substitutional F at the O site in amorphous InGaZnO4, original O-site coordination: 1 Zn + 2 In at 1.96, 2.03 and 2.08 Å, respectively by HISS (remark: a learned potential made the glass; not checked against measurements; one site in one model; the ion has left its site, so it's more like an interstitial near a neutral vacancy; includes a lasting rearrangement of the glass) => charge-state transition level (-1/+1) under the CBM 0.33 eV